tetragonal BaCuGeIn₂ (I4mm) | r²SCAN (remark: metallic, and in good metals electrons carry most of the heat) | electronic thermal conductivity by Wiedemann Franz at 300 K 35 W/(m K) | bulk over shear modulus 1.65 | longitudinal sound speed 3.81 km/s | transverse sound speed 2.21 km/s | mean sound speed 2.45 km/s | Debye temperature 251 K | minimum lattice thermal conductivity 0.54 W/(m K)
rhombohedral RhSc₂Zn₃ (R3̄m) | r²SCAN (remark: metallic, and in good metals electrons carry most of the heat) | electronic thermal conductivity by Wiedemann Franz at 300 K 19 W/(m K) | bulk over shear modulus 2.18 | longitudinal sound speed 5.31 km/s | transverse sound speed 2.83 km/s | mean sound speed 3.17 km/s | Debye temperature 372 K | minimum lattice thermal conductivity 0.95 W/(m K)